rev-vdW-DF2 gives CH2NHC on Ni-terminated δ-Ni2Si(100), axes b < a < c a shortest bond from adsorbate C to surface Ni of 1.89 Å, a shortest bond from adsorbate C to surface Si of 1.97 Å, a shortest bond from adsorbate N to surface Ni of 1.99 Å, a longest C-N bond length within the adsorbate of 1.49 Å, a N-H bond length within the adsorbate of 1.02 Å and a C-H bond length within the adsorbate of 1.10 Å.
rev-vdW-DF2 gives CH3CH(C)NCHCNC on the (111) surface of nickel a shortest bond from adsorbate C to surface Ni of 1.81 Å, a shortest bond from adsorbate N to surface Ni of 1.92 Å, a longest C-N bond length within the adsorbate of 1.48 Å and a longest C-C bond length within the adsorbate of 1.53 Å.
rev-vdW-DF2 predicts that SiC adsorbed on NiAl(110) exposing both Al and Ni atoms has a shortest bond from adsorbate C to surface Ni of 1.90 Å, a shortest bond from adsorbate C to surface Al of 2.14 Å, a shortest bond from adsorbate Si to surface Ni of 2.38 Å, a shortest bond from adsorbate Si to surface Al of 2.67 Å and a C-Si bond length within the adsorbate of 1.83 Å.
rev-vdW-DF2 predicts that adsorbed Mo(CO)6 on clean Pnma NiSi(010), with b the shortest cell edge (undissociated, 0.89 molecules/nm²) (remark: the thin slab distorts; the surface is metastable, as it has a lower form; at best metastable, as a reacted form is lower in r2SCAN+rVV10; a bond of the surface opens) has a shortest bond from adsorbate C to surface Ni of 1.86 Å.